Cu_5 cluster on the clean RuO2(110) surface, prior to any reaction with the substrate by r²SCAN+rVV10 (remark: this method missed its lab check; the slab's magnetism may be an artefact; the flat form may be barely stable, or a saddle) => energy of the heaped or upright form less the flat-lying form -0.74 eV
free-standing rhombohedral (R3) HfO2(111) slab with 5 cation layers, indexed on a 5.1 × 5.1 × 5.1 Å cell, at +1.5% biaxial strain, bare, faces named by its polarization as cut by r²SCAN+rVV10 (remark: not checked against measurements) => energy of the equally strained crystal that it was cut from relative to the bulk monoclinic (P21/c) phase without strain 206.3 meV per cation
interstitial H in amorphous In-Zn oxide (In:Zn = 1:5), 150-atom sample no. 5 by HSE06 (relaxed in HSE06) (remark: a learned potential made the glass; not checked against measurements; the RPA puts such levels lower in energy) => transition level below conduction band (+1/-1, between each charge's most stable site, counting only the hydride at -1) -0.87 eV, transition level below conduction band (+1/-1, between each charge's most stable site) -0.71 eV
beta-Si3N4 (space group P6_3/m), migration of the Sn interstitial, path: the lowest for long-range travel along one line, charge 0 by HSE06 (remark: not checked against measurements) => migration barrier 0.08 eV, migration volume (positive if pressure raises the barrier) -0.4 Å³, slope of the migration barrier with tensile biaxial strain in the (001) plane -7 meV/%, slope of the migration barrier with tensile strain under uniaxial stress along [100] -2 meV/%